1. Cs2NaScP2 (Ibam): r²SCAN+rVV10 Na quadrupolar coupling magnitude 2.83 MHz, maximum sodium nuclear quadrupole resonance (NQR) frequency 1.63 MHz, principal component of the electric field gradient at the scandium site -3.13 ×10²¹ V/m², electric field gradient asymmetry η at the scandium nucleus 0.43, Sc quadrupolar coupling magnitude 16.7 MHz, maximum scandium nuclear quadrupole resonance (NQR) frequency 3.50 MHz
2. Mg5Pd6Bi (Cmmm): r2SCAN lightness in the CIE L*a*b* color space 80, colour parameter a* 0.00, CIELAB b* 9, colour coordinate C* (CIELAB) 9
3. Ra2Mn3Bi2O2 (I4/mmm): HSE06 calculated minimum direct band gap 0.94 eV
4. CsRb2Cu2Cl6 (#12): r²SCAN+U+rVV10 net magnetic moment μ 0.09 Bohr magnetons per atom
5. Tl2LaAcS4 (P2/m): r²SCAN+rVV10 energy above the ground-state hull 30 meV/atom, crystal binding energy relative to isolated atoms 4.86 eV atom⁻¹, crystal density 6.28 g/cm³, formation energy per atom including spin-orbit coupling -1.685 eV atom⁻¹
6. ZrAs2Te (#6): r²SCAN+rVV10 shifted to the HSE06 gap long-wavelength refractive index 5.19, high-frequency relative permittivity 26.9, index of refraction n for 589 nm light 3.17, optical birefringence (λ → ∞) 3.114, Δn(589 nm) 1.497, photon energy hν at the 1 per micron onset of direct absorption 0.74 eV
7. Ni2RhGe (#69): r2SCAN ΔEf -0.26 eV atom⁻¹
8. C11H9Cl2NO6 (#2): r²SCAN+rVV10 energy offset between the first and second valence bands 0.04 eV